Computed values

Formula; Theory; Remark; Substitutional Al energy relative to the most stable Al site there [eV]; Energy of the Al–vacancy pair on the Cu lattice sites above the Al ground-state configuration there [eV]; Energy of the Al interstitial/interstitialcy relative to the lowest-energy Al configuration there [eV]
Al diffusion along the Σ9 (114)[1-10] symmetric tilt grain boundary in fcc Cu; GGA-PBEsol; the same calculation in r2SCAN missed its lab check; 0.00; 0.95; 1.82